Computed values

clean Si(001)-2x1 with its in-plane lattice constant changed by −1.5%, reaction PH3(g) → PH2* + H* (dissociative adsorption) at the two atoms of one dimer (bare Si and bare Si), periodic surface cell, 2.29 nm² / r2SCAN+rVV10 / transition-state interatomic distance of the P–Si bond made in the reaction: 2.28 Å / transition-state interatomic distance of the H–Si bond made in the reaction: 2.03 Å / d(P–H) at the TS (bond cleaved): 1.58 Å / lower-bound estimate of the transition structure's imaginary frequency: 926 1/cm